{"compound": "Ge₄SiO₄TeSe₅", "space_group": "P4̄", "method": "DFT-HSE06", "computed minimum direct band gap [eV]": 2.91}
{"compound": "Y2Zr3Ru2", "space_group": "C2/c", "system": "(100) surface", "method": "DFT-r2SCAN", "work function φ [eV]": 2.6}
{"compound": "Ni₃V₂O₈", "space_group": "Cmce", "method": "r²SCAN+U", "elastic shear modulus [GPa]": 71, "elastic modulus [GPa]": 182}
{"compound": "CsBa₂Bi₄O₁₂", "space_group": "P4/mmm", "method": "r²SCAN+rVV10", "computed band gap [eV]": 0.0}